Calculated properties

| compound | space group | functional | remark | net magnetic moment [μB/atom] |
|---|---|---|---|---|
| A15 Mo₃Si | Pm3̄n, no. 223 | r²SCAN | - | 0.00 |
| cubic Fe₆CuInN₂ | Fm3̄m, no. 225 | r²SCAN | the magnetic order is undecided | 1.44 |
| orthorhombic Ba₃P₄ | Fdd2, no. 43 | r²SCAN | - | 0.00 |
| ScPb | I41/amd | r²SCAN | - | 0.00 |
| tetragonal BaLaO | P4/nmm, no. 129 | r²SCAN | the magnetic order is undecided | 0.23 |
| LaBO3 | R-3c | r²SCAN | - | 0.00 |
| B1 CaO | - | r2SCAN+rVV10 | - | 0.00 |
| tetragonal CaCo₂P₂ | I4/mmm, no. 139 | r²SCAN | the magnetic order is undecided | 0.28 |
| orthorhombic ZrNiIr | Imma, no. 74 | r²SCAN | - | 0.00 |
| orthorhombic DyFe₄Si₂ | Pnnm, no. 58 | r²SCAN | 4f moments left out | 1.31 |
| monoclinic YAl₇N₈ | Cm, no. 8 | HSE06 | - | 0.00 |
| orthorhombic SrAgGe₂ | Pnma, no. 62 | r²SCAN | - | 0.00 |
| rhombohedral Sr₂Pt₆Zn₃ | R3̄c, no. 167 | r²SCAN | - | 0.00 |
| Cd3Se2S | Cc | HSE06 | - | 0.00 |
| RuCu2Ga7 | P4/mnc | r²SCAN | - | 0.00 |
| monoclinic RaMn₂O(AsO₄)₂ | C2, no. 5 | r2SCAN+U | the magnetic order is undecided | 0.57 |